RbNa2CuSe2 (I4mm, tetragonal) was studied in DFT (PBEsol), where its calculated energy gap equals 1.52 eV.
Within HSE06 hybrid DFT, CsRb2Ir3S6 (Cm, monoclinic) ((001) in-plane biaxial strain of +2%, no out-of-plane cell relaxation) is found to have a ⟨d_NN⟩ of 2.640 angstrom, a d_min(Ir–first shell) of 2.414 angstrom and a maximum distance from Ir to its first-shell neighbors of 2.448 angstrom.
Rb3RhH6 (Fm-3m) (-0.8% uniaxial strain along [110]) was studied in r2SCAN meta-GGA, where its E(ε) − E(0) equals 0.119 meV/atom and its tension-positive uniaxial stress equals -0.292 GPa.
ordered CaPd2Si0.5Ge0.5P (Amm2, orthorhombic) was studied in r2SCAN meta-GGA, where its elastic-constant Debye temperature T_D equals 335.7 K.
ZrNbIn (I4mm, tetragonal) was studied in PET-OMat-S (machine-learned potential), where its lowest zone-centre optic mode frequency (negative when imaginary) equals 152.5 cm-1.
Within DFT-LDA, BaCa4Zn (P4/mmm) is found to have a density of states N(E) averaged over approximately E_F ± 0.4 eV of 1.213 states/eV per atom.
AcHgO6I (P312, trigonal) was studied in r2SCAN+D3(BJ) (remark: without LO-TO splitting), where its maximum zone-center phonon frequency (no LO-TO splitting) equals 714 cm-1.
Within WC, double perovskite Ba2YSbO6 is found to have a calculated energy gap of 3.46 eV.
Within HSE06 hybrid DFT, SrBePH (P3m1, trigonal) (remark: without LO-TO splitting) is found to have a maximum zone-center phonon frequency (no LO-TO splitting) of 1470 cm-1.
Sc3PtRh2Ga3 (P-62m, hexagonal) was studied in PET-OMAD-S (machine-learned potential), where its bulk modulus K equals 127 GPa.
BaPb3O4 (I4mm, tetragonal) was studied in HSE06 hybrid DFT (remark: without LO-TO splitting), where its maximum zone-center phonon frequency (no LO-TO splitting) equals 483 cm-1.
ordered Hg0.5Mg0.5Se0.75Te0.25 (P-4m2, tetragonal) was studied in DFT-LDA, where its volume per atom equals 27.8 Å3/atom.
Within DFT (PBEsol), CaNiRuGe2 (I-4m2, tetragonal) is found to have a lowest zone-centre optic mode frequency (negative when imaginary) of 142.0 cm-1, an ab-plane electron-phonon resistivity at 300 K of 19.28 uOhm cm, a phonon-limited resistivity along the c axis at 300 K of 12.74 uOhm cm, a dimensionless electron–phonon coupling λ_el-ph of 0.220 and an electronic mean free path ℓ at 300 K of 10.67 nm.
Within HSE06 hybrid DFT, Ga4AlP2As3 (R3m) is found to have a calculated direct band gap of 1.902 eV.
Within r2SCAN+SOC, Ga2Al2P3Bi (P3m1, trigonal) is found to have a density of states N(E) averaged over approximately E_F ± 0.2 eV of 0.122 states/eV per atom.
Within r2SCAN meta-GGA, Cs2NaInBr3Cl3 (Fmm2) is found to have a Br–neighbour distance averaged over the 2 closest atoms of 2.797 angstrom.
Within PET-OMAD-S (machine-learned potential), Sc3SnTe2 (Immm, orthorhombic) (remark: without LO-TO splitting) is found to have a maximum zone-center phonon frequency (no LO-TO splitting) of 231 cm-1.
Ge3Si (R3m) (+2% biaxial strain in the (0001) plane) was studied in HSE06 hybrid DFT, where its volume per atom equals 22.8 Å3/atom.
Rb2TeBr3Cl3 (Cm, monoclinic) was studied in r2SCAN meta-GGA, where its volume per atom equals 33.4 Å3/atom.
MgZnIn (P-62m, hexagonal) was studied in HSE06 hybrid DFT, where its calculated energy gap equals 0.00 eV.
Within DFT (PBEsol), ordered MgAgGaSe1.5S1.5 (P1, triclinic) is found to have a volume per atom of 23.2 Å3/atom.
Within PET-OMat-S (machine-learned potential), W2CuRh (Pmm2, orthorhombic) is found to have a lowest zone-centre optic mode frequency (negative when imaginary) of 69.00 cm-1.
PdSe2F (C222_1, orthorhombic) (uniaxial [100] strain of +3%) was studied in r2SCAN meta-GGA, where its maximum distance from Se to its first-shell neighbors equals 2.830 angstrom and its mean transverse strain ε_trans equals -0.962 %.
Within mBEEF, BaCa3SbTe2Cl (Immm, orthorhombic) (remark: doubtful: the cell and its end members may not have kept one structure) is found to have a mixing energy relative to Ba4SbTe2Cl and Ca4SbTe2Cl in the I4/mmm structure of 28.45 meV/atom.
Ca2TiPbO6 (Fm-3m, cubic) was studied in DFT-LDA, where its average electronic part of the relative permittivity equals 5.506, its direction-averaged n(0) equals 2.346 and its birefringence Δn (n_e − n_o) equals 0.000.
ordered SrZn2In0.5Ga0.5Ge (Amm2, orthorhombic) was studied in r2SCAN+SOC, where its ΔE_f equals -0.42 eV per atom.
Sr3CaMg6Ga2 (R3m) was studied in r2SCAN meta-GGA, where its calculated energy gap equals 0.00 eV.
Within PBE0, Cs2GeCl5Br (I4mm) is found to have a calculated energy gap of 3.78 eV.
Within r2SCAN meta-GGA, Mg2Pb3S5 (R-3m, rhombohedral) (uniaxial [1-100] strain of +2%) is found to have a mean transverse strain ε_trans of -0.588 %.
Within PET-OMat-S (machine-learned potential), Co7Cu (Fm-3m, cubic) is found to have a Hill-averaged shear modulus G_H of 90.78 GPa, a Young's modulus E in the Hill approximation of 234.2 GPa, a C11 of 252.6 GPa, a C12 of 152.8 GPa, a C44 of 135.4 GPa and a polycrystalline Poisson's ratio ν (Hill average) of 0.290.
kesterite-type Ag2ZnGeS4 was studied in DD-r2SCANH, where its calculated energy gap equals 2.46 eV. Measurements on Ag2ZnGeS4 (phase not stated) find a band gap of 2.5 eV (powder).
TiNi2Al9 (P-1) was studied in HSE06 hybrid DFT, where its volume per atom equals 14.7 Å3/atom.